Computed values

| crystal | system | method | remark | isotropic ¹¹⁹Sn hyperfine coupling constant A_iso [MHz] | anisotropic ¹¹⁹Sn hyperfine coupling constant b (A∥ = a + 2b) [MHz] |
|---|---|---|---|---|---|
| rutile SnO2 | defect pair of a substitutional In impurity at the Sn site and a substitutional Sb impurity at the Sn site (In_Sn–Sb_Sn), charge +1, spin 1/2, about Cs symmetry, nucleus: Sn with 6 O at 2.05 to 2.08 Å, 4.77 Å from the atom with the most spin, mean of 2 alike | HSE06 | the isotropic part lacks core polarization | 16.9 | -0.87 |